First-principles data

MgZrRu4 (F-43m), (001) biaxial strain, ε = +2% / OFR2 / density of states within about 0.2 eV of the Fermi level 1.117 states/eV per atom / energy relative to the unstrained cell 5.070 meV/atom / mean in-plane stress, positive in tension 2.821 GPa
In3WTe2 (I4/mmm) / DFT-HSE06 / density of states within about 0.2 eV of the Fermi level 0.495 states/eV per atom
PtCuAgZn (P4mm) / HSE03+SOC / density of states within about 0.2 eV of the Fermi level 0.237 states/eV per atom / mean Fermi velocity 10.78 10⁵ m/s
MgAu2Zn (P4/mmm) / DFT-r2SCAN / density of states within about 0.2 eV of the Fermi level 0.244 states/eV per atom / Drude plasma energy (mean over directions) 8.845 eV / Drude plasma energy (in the basal plane) 8.743 eV / Drude plasma energy (along c) 9.044 eV / resistivity times mean free path, ρλ (mean over directions) 9.011 10⁻¹⁶ Ω m² / resistivity times mean free path, ρλ (in the basal plane) 9.196 10⁻¹⁶ Ω m²